Calculated properties

- LiAlSi (space group P63mc): r2SCAN meta-GGA theoretical electronic band gap 0.12 eV